First-principles data

GeSiO₄ in P2₁ (P = 8 GPa) was studied in PBEsol (remark: doubtful), where its reciprocal of the direction-averaged inverse hole effective mass equals 3.793 m_e. phosphorus trichloride (PCl₃) in R3̄ (P = 1 GPa) was studied in optB88-vdW, where its reciprocal of the direction-averaged inverse hole effective mass equals 1.695 m_e. Within PBE, ZnCd₂F₆ in Immm (remark: doubtful) is found to have a reciprocal of the direction-averaged inverse hole effective mass of 3.342 m_e. silver nitrate (AgNO₃) in R3̄c was studied in r2SCAN, where its reciprocal of the direction-averaged inverse hole effective mass equals 2.321 m_e. Ga₂InN₃ in R3 (-1.2% (0001) biaxial strain) was studied in PBE, where its reciprocal of the direction-averaged inverse hole effective mass equals 0.256 m_e, its strain energy equals 4.051 meV atom⁻¹ and its average of the two in-plane principal stresses (tension taken as positive) equals -4.024 GPa. Within PBE+D3(BJ)+SOC, Ga₂CS in R3m is found to have a reciprocal of the direction-averaged inverse hole effective mass of 0.309 m_e. MnPO3 in C2/m was studied in PBE (remark: doubtful), where its reciprocal of the direction-averaged inverse hole effective mass equals 2.812 m_e. Experiment gives unstrained Si (phase not stated) a hole mass of 0.16 m_e (lowest hole mass). Within rSCAN, 4H-silicon (+3% (112̄0) biaxial strain) is found to have a reciprocal of the direction-averaged inverse hole effective mass of 0.247 m_e. Within SCAN, PbCsCl₂Br in P4/mmm is found to have a reciprocal of the direction-averaged inverse hole effective mass of 0.178 m_e. Within PBEsol+D3(BJ), Li₆NBr₃ in I4/m is found to have a reciprocal of the direction-averaged inverse hole effective mass of 1.954 m_e. Al₄GaInP₆ in C222 ([010] axis strained uniaxially by +0.75%) was studied in PBEsol, where its reciprocal of the direction-averaged inverse hole effective mass equals 0.292 m_e, its strain energy equals 0.279 meV atom⁻¹ and its uniaxial tensile stress (negative in compression) equals 0.593 GPa. Within PBEsol, barium aluminum tantalate (Ba₂AlTaO₆) in P4/mmm ((100) in-plane biaxial strain of +2%, no out-of-plane cell relaxation) (remark: doubtful) is found to have a reciprocal of the direction-averaged inverse hole effective mass of 1.485 m_e. Ge3Sn2SiN8 in Pm (+3% uniaxial strain along [100]) was studied in PBEsol+D3(BJ) (remark: doubtful), where its reciprocal of the direction-averaged inverse hole effective mass equals 1.902 m_e. Pb2ZrTiO6 in Pmm2 was studied in rVV10 (remark: doubtful), where its reciprocal of the direction-averaged inverse hole effective mass equals 0.571 m_e. H₂SeO₃ in P1 was studied in rev-vdW-DF2 (remark: doubtful), where its reciprocal of the direction-averaged inverse hole effective mass equals 2.923 m_e. Within WC, Ba2SrTi3O9 in Amm2 (remark: doubtful) is found to have a reciprocal of the direction-averaged inverse hole effective mass of 1.219 m_e. Within LDA, CdY₂P₂Br₂ in R3m (remark: doubtful: the gap is so narrow that the bands may be inverted) is found to have a reciprocal of the direction-averaged inverse hole effective mass of 1.585 m_e. Within PBE, beta-lead fluoride (-1.2% (001) biaxial strain) (remark: doubtful) is found to have a reciprocal of the direction-averaged inverse hole effective mass of 4.502 m_e. Within GFN1-xTB (tight binding), Ge₇Si₃ in R3m (remark: doubtful: the gap is so narrow that the bands may be inverted) is found to have a reciprocal of the direction-averaged inverse hole effective mass of 0.100 m_e. NbTaK₂O₆ in Pm (-3% (001) biaxial strain) was studied in PBEsol (remark: doubtful), where its reciprocal of the direction-averaged inverse hole effective mass equals 1.481 m_e. Within PBEsol, TiIn₂ZnN₄ in P6̄m2 is found to have a reciprocal of the direction-averaged inverse hole effective mass of 1.013 m_e. Within r2SCAN, AlGa₂PAs₂ in I4̄m2 is found to have a reciprocal of the direction-averaged inverse hole effective mass of 0.204 m_e. Within PBE+D3(BJ), AlB₃N₄ in Imm2 (P = 1 GPa) (remark: doubtful) is found to have a reciprocal of the direction-averaged inverse hole effective mass of 1.121 m_e. SnGeSi₁₄ in P4̄m2 was studied in rSCAN, where its reciprocal of the direction-averaged inverse hole effective mass equals 0.211 m_e.